According to PBEsol on HSE06 geometries, a V_C-O_C pair in cubic C in Fd-3m (charge -2, spin 1, about Cs symmetry, nucleus: C with 3 C at 1.49 to 1.50 Å, 2.69 Å from the atom with the most spin, mean of 2 alike) has an isotropic ¹³C hyperfine coupling a of 116 MHz, an axial ¹³C hyperfine coupling b (A∥ = a + 2b) of 24.5 MHz and a net spin on the atom (in its Voronoi cell) of 0.469 electrons. According to PBEsol on HSE06 geometries, a V_Si-V_C pair in 4H-SiC in P6₃mc (4H polytype, charge -3, spin 1/2, on the hexagonal site of C and the quasi-cubic site of Si, about Cs symmetry, nucleus: C with 4 Si at 1.87 to 1.91 Å, 1.87 Å from the atom with the most spin) has an isotropic ¹³C hyperfine coupling a of 4.10 MHz, an axial ¹³C hyperfine coupling b (A∥ = a + 2b) of 2.97 MHz and a net spin on the atom (in its Voronoi cell) of 0.031 electrons.